First-principles data

gas-phase oxidative addition of PH$_3$ to Rh(CH$_2$CHCH$_2$)(CO)$_2$ to form RhH(CH$_2$CHCH$_2$)(PH$_2$)(CO)$_2$
functional: ωB97X-D3(BJ)
remark: a species has a lower, rearranged form
Hirshfeld charge on the Rh in the product: 0.27 e

oxidative addition RhCl(CO)2(g) + Cl2(g) → RhCl3(CO)2(g)
functional: ωB97X-D3(BJ)
Hirshfeld charge on the Rh in the product: 0.46 e

gas-phase oxidative addition Rh(hfac)(CO)$_2$ + CH$_3$CH$_2$I → Rh(C$_2$H$_5$)(hfac)I(CO)$_2$, hfac = 1,1,1,5,5,5-hexafluoropentane-2,4-dionate, hfac: hexafluoroacetylacetonate
functional: ωB97X-D3(BJ)
Hirshfeld charge on the Rh in the product: 0.40 e